First-principles data

With PBEsol, we obtain for a neutral missing F atom (VF) (4-fold site) in AgNi2GaF8 in Cmmm, orthorhombic (24-atom supercell, referenced to the pure elements) a formation energy of 2.62 eV.
With MS1, we obtain for the neutral O interstitial (O_i) in TbRuGa3 in Pm-3m, cubic (30-atom supercell, referenced to the pure elements) (remark: doubtful: it includes the strain energy of another functional's geometry) a formation energy of -2.04 eV.
Calculations on a neutral Ca vacancy in CaMgCu in P4/nmm (48-atom cell, from the pure elements) with optB88-vdW (remark: doubtful: it includes the strain energy of another functional's geometry) yield a formation energy of 1.88 eV.
With MACE-MPA-0 (machine-learned potential), we obtain for a neutral native O interstitial (O_i) in Ca6Al2O in C2/m, monoclinic (36-atom supercell, referenced to the pure elements) (remark: doubtful) a formation energy of -6.63 eV.
With r2SCAN, we obtain for a neutral missing Rb atom (VRb) in RbHS in Cmcm, orthorhombic (24-atom supercell, referenced to the pure elements) a formation energy of 4.08 eV.
Calculations on a neutral Ru-on-La antisite defect (RuLa) (3-fold site) in CaLa2Ru in C2/m, monoclinic (24-atom supercell, referenced to the pure elements) with rev-vdW-DF2 (remark: doubtful: it includes the strain energy of another functional's geometry) yield a formation energy of 2.92 eV.
Calculations on a neutral native Ti interstitial (Ti_i) in KNaTiF6 in P312, trigonal (27-atom supercell, referenced to the pure elements) with SevenNet-l3i5 (machine-learned potential) yield a formation energy of 0.56 eV.
Calculations on a neutral O interstitial in Cu6BiO8 in Fm-3m (30-atom cell, from the pure elements) with PBEsol yield a formation energy of 0.66 eV.
Calculations on a neutral native Zr interstitial (Zr_i) in Zr3N2 in R-3c, rhombohedral (30-atom supercell, Zr-rich conditions) with LAK (remark: doubtful: it includes the strain energy of another functional's geometry) yield a formation energy of 8.43 eV.
With PET-MAD-S 1.6 (machine-learned potential), we obtain for a neutral missing Ge atom (VGe) in Ti6Ge2Si in P31m, trigonal (54-atom supercell, referenced to the pure elements) a formation energy of 3.77 eV.
With rVV10, we obtain for a neutral missing Ti atom (VTi) (next to 6 Se) in Hf3Ti2Se9Te in P3m1, trigonal (45-atom supercell, referenced to the pure elements) a formation energy of 4.44 eV.
Calculations on a neutral missing Rh atom (VRh) in Zr3Fe2Rh in P4/mmm, tetragonal (24-atom supercell, referenced to the pure elements) with PET-OMat-S (machine-learned potential) yield a formation energy of 2.30 eV.
Calculations on a neutral As-on-Sb antisite defect (AsSb) (site 3 of 3) in Al7As4Sb3 in Cm, monoclinic (28-atom supercell, referenced to the pure elements) with PET-OMAD-S (machine-learned potential) yield a formation energy of -0.61 eV.
Calculations on a neutral Ti-on-Hf antisite (site 2 of 2) in Hf2TiVO8 in Pmmm (36-atom cell, from the pure elements) with MS-B86bl (remark: doubtful: it includes the strain energy of another functional's geometry) yield a formation energy of 1.24 eV.
With PET-MAD-S 1.6 (machine-learned potential), we obtain for a neutral missing Al atom (VAl) (11-fold site) in BaPt4Al6 in P-6m2, hexagonal (33-atom supercell, referenced to the pure elements) a formation energy of 2.59 eV.
Calculations on a neutral Zn vacancy (site 2 of 2) in NiCu7Zn4 in P-1 (24-atom cell, from the pure elements) with r2SCAN+rVV10 yield a formation energy of 1.37 eV.
Calculations on a neutral Y-on-Sc antisite defect (YSc) (site 5 of 6) in YSc6GaN8 in Pmm2, orthorhombic (32-atom supercell, referenced to the pure elements) with SevenNet-l3i5+D3(BJ) (machine-learned potential) yield a formation energy of 1.26 eV.
With PBEsol, we obtain for a neutral Nb vacancy (site 2 of 2) in HfTa3Nb2N6 in P3m1 (48-atom cell, from the pure elements) a formation energy of 2.41 eV.
With mBEEF, we obtain for a neutral Al-on-Y antisite defect (AlY) (site 2 of 2) in Y2Sc3AlN6 in Pm, monoclinic (24-atom supercell, referenced to the pure elements) (remark: doubtful: it includes the strain energy of another functional's geometry) a formation energy of 1.53 eV.
Calculations on a neutral Zr vacancy (site 2 of 2) in ZrPdAs in P63/mmc (36-atom cell, from the pure elements) with PET-MAD-S 1.6 (machine-learned potential) yield a formation energy of 2.52 eV.
With PET-OMAD-S (machine-learned potential), we obtain for a neutral missing Si atom (VSi) (9-fold site) in Pt2NiSi4 in R-3m, rhombohedral (28-atom supercell, referenced to the pure elements) a formation energy of 2.05 eV.
Calculations on a neutral missing Li atom (VLi) (next to 3 As, 1 Li and 2 Na) in Cs2NaLi3As2 in Pm, monoclinic (32-atom supercell, referenced to the pure elements) with LDA (remark: doubtful: it includes the strain energy of another functional's geometry) yield a formation energy of 1.19 eV.
With PET-OMat-S+D3(BJ) (machine-learned potential), we obtain for a neutral Cd-on-Hg antisite defect (CdHg) (site 1 of 3) in MgCdHg6S8 in P-42m, tetragonal (32-atom supercell, referenced to the pure elements) a formation energy of -0.98 eV.
Calculations on a neutral Mo vacancy (next to 5 Se and 1 Te) in Ta2Mo2Se7Te in Pm (24-atom cell, from the pure elements) with r2SCAN+D3(BJ) yield a formation energy of 3.36 eV.
Calculations on a neutral Cd vacancy (next to 2 S and 4 Se) in Cd2SSe in P-1 (36-atom cell, from the pure elements) with SG4 (remark: doubtful: it includes the strain energy of another functional's geometry) yield a formation energy of 2.09 eV.
With PET-OMat-S (machine-learned potential), we obtain for a neutral missing Ti atom (VTi) (site 2 of 6) in Ti4O in Pmmm, orthorhombic (30-atom supercell, Ti-rich conditions) a formation energy of 2.98 eV.
With r2SCAN+D4, we obtain for a neutral K-on-Na antisite in KNaLi2S2 in P4mm (24-atom cell, from the pure elements) a formation energy of -0.18 eV.
With LDA, we obtain for a neutral Sb-on-P antisite defect (SbP) (site 1 of 3) in GaAlPSb in P3m1, trigonal (48-atom supercell, referenced to the pure elements) (remark: doubtful: it includes the strain energy of another functional's geometry) a formation energy of 0.31 eV.
Calculations on a neutral missing P atom (VP) (site 2 of 3) in ordered NbAs0.375P0.625 in Cmm2, orthorhombic (32-atom supercell, referenced to the pure elements) with HSE06 (remark: doubtful: it includes the strain energy of another functional's geometry) yield a formation energy of 4.80 eV.
Calculations on a neutral missing S atom (VS) (site 6 of 6) in Ag9BS6 in P1, triclinic (32-atom supercell, referenced to the pure elements) with MS0 (remark: doubtful: it includes the strain energy of another functional's geometry) yield a formation energy of 0.57 eV.
With optB88-vdW, we obtain for a neutral missing Ge atom (VGe) in CaGeN in P4/nmm, tetragonal (24-atom supercell, referenced to the pure elements) (remark: doubtful: it includes the strain energy of another functional's geometry) a formation energy of 1.38 eV.
With r2SCAN, we obtain for a neutral Ir-on-Ta antisite defect (IrTa) in Ta2IrAl3 in P6_3/mmc, hexagonal (36-atom supercell, referenced to the pure elements) a formation energy of 0.16 eV.